Computed values

formula  space group  theory  theoretical bandgap [eV]
ScSeBr  Pmmn  HSE06  2.37